Calculated properties

Q: What does HSE06 hybrid DFT give for Mg$_3$Se$_2$S in Cmc2$_1$?
A: The calculated band gap is 3.85 eV.

Q: What does TASK give for Be$_3$Si$_9$B$_{36}$C in R3m?
A: The calculated band gap is 1.87 eV.

Q: What does DD-RSH-CAM with spin-orbit coupling give for HfCu$_4$Te$_4$ in I$\bar{4}$2m?
A: The calculated band gap is 2.16 eV.

Task: estimate the HSE06 hybrid DFT result for InCu$_2$Te$_3$ in Cc.
Answer: calculated band gap 0.00 eV